Simulation summary

KAuCl4 (potassium chloroaurate) in I4/mcm, (100) surface plane, 7.1 Å thin film by LDA => surface energy 0.17 J/m2
GaAlPAs in P3m1, (11-20) surface, 3.9 Å film by PET-OMAD-S (machine-learned potential) => surface energy 0.68 J/m2
zinc-blende aluminium antimonide(110) surface, 8.7 Å thin film by GGA-PBE => surface energy 0.54 J/m2
anatase-type zirconium(IV) oxide(001) surface in I41/amd, 10.8 Å thin film by LDA (remark: doubtful: it includes the strain energy of another functional's geometry) => surface energy 1.45 J/m2 [experiment: ZrO2 (phase not stated): mean surface energy = 0.6 J/m²]
Na3VO4 (trisodium orthovanadate) in I-42m, (100) surface plane, 5.0 Å thin film by GGA-PBEsol => surface energy 0.69 J/m2
PdAl2(111) surface in Fm-3m, 13.7 Å thin film by AM05 (remark: doubtful: it includes the strain energy of another functional's geometry) => surface energy 1.29 J/m2
Hf2Ti2CN3(11-20) surface in R-3m, 7.8 Å thin film by r²SCAN (remark: doubtful: it includes the strain energy of another functional's geometry) => surface energy 3.07 J/m2
W4Ag in I4/mmm, (110) surface, 6.8 Å film by LDA (remark: doubtful: it includes the strain energy of another functional's geometry) => surface energy 3.06 J/m2
α-Ga2O3 in R-3c, (0001) surface, 9.0 Å film by GGA-PBEsol => surface energy 1.11 J/m2
MgAl2 in P-3m1, (11-20) surface, 7.4 Å film by vdW-DF-C09 (remark: doubtful: it includes the strain energy of another functional's geometry) => surface energy 1.08 J/m2
LiSi2N3(110) surface in Cmc21, 13.7 Å thin film by PBE+D3 (remark: doubtful: it includes the strain energy of another functional's geometry) => surface energy 2.02 J/m2
Nowotny–Juza LiMgAs(110) surface, 6.6 Å thin film by PET-OMat-S (machine-learned potential) => surface energy 0.66 J/m2
CoNiGeSi(110) surface in P4mm, 8.9 Å thin film by optB88-vdW (remark: doubtful: it includes the strain energy of another functional's geometry) => surface energy 1.10 J/m2
FeSi-type RuSi in P213, (001) surface, 9.5 Å film by MACE-MPA-0 (machine-learned potential) => surface energy 2.05 J/m2
FeB-type titanium monosilicide(001) surface in Pnma, 4.9 Å thin film by LDA => surface energy 2.79 J/m2
V2MnCoSb2 in R3m, (11-20) surface, 6.2 Å film by LDA (remark: doubtful: it includes the strain energy of another functional's geometry) => surface energy 2.26 J/m2
TaNbC2(11-20) surface in P-6m2, 3.7 Å thin film by GGA-PBEsol (remark: doubtful: it includes the strain energy of another functional's geometry) => surface energy 2.35 J/m2
Ti2N2O(110) surface in Cmc21, 20.8 Å thin film by MACE-MPA-0 (machine-learned potential) (remark: doubtful: the cells may differ in a second way, such as a distortion that only some of them made, so their differences needn't come from the stated change) => surface energy -0.08 J/m2
RhPt in P4/mmm, (110) surface, 7.7 Å film by GGA-PBEsol => surface energy 2.49 J/m2
ε-elemental iron(10-10) surface, 12.8 Å thin film by PET-OMAD-S (machine-learned potential) => surface energy 3.26 J/m2 [experiment: Fe (Im-3m): mean surface energy = 2.1 J/m² (generally measured just below the melting point)]
BN (boron nitride) in F-43m, (110) surface plane, 7.7 Å thin film by non-SCC DFTB+LJ (tight binding) => surface energy 1.74 J/m2
TaAg(001) surface in P4/nmm, 6.0 Å thin film by PET-MAD-S 1.6 (machine-learned potential) => surface energy 4.57 J/m2
BaAgBi(11-20) surface in P63/mmc, 4.9 Å thin film by GGA-PBEsol => surface energy 0.64 J/m2
Nb2MoCN2(11-20) surface in P-6m2, 8.9 Å thin film by rev-vdW-DF2 (remark: doubtful: it includes the strain energy of another functional's geometry) => surface energy 2.95 J/m2
W4BO(100) surface in I-4m2, 4.4 Å thin film by LDA (remark: doubtful: it includes the strain energy of another functional's geometry) => surface energy 2.30 J/m2
B1 yttrium monobismuthide(001) surface, 9.5 Å thin film by revPBE (remark: doubtful: it includes the strain energy of another functional's geometry) => surface energy 0.42 J/m2
RuCo3Al4(110) surface in P4/mmm, 4.1 Å thin film by SevenNet-0 (machine-learned potential) => surface energy 2.24 J/m2
CoAuTl2Al2(11-20) surface in R-3m, 6.3 Å thin film by r²SCAN (remark: doubtful: it includes the strain energy of another functional's geometry) => surface energy 0.98 J/m2
γ-MoNi3(100) surface, 4.2 Å thin film by MACE-MPA-0 (machine-learned potential) => surface energy 2.04 J/m2
YSc2In2N5(110) surface in I4mm, 4.7 Å thin film by PET-OMat-S (machine-learned potential) => surface energy 0.80 J/m2
B2 LuAu in Pm-3m, (110) surface, 15.0 Å film by AM05 (remark: doubtful: it includes the strain energy of another functional's geometry) => surface energy 1.37 J/m2
TiMg(110) surface in Pm-3m, 11.8 Å thin film by r²SCAN => surface energy 1.48 J/m2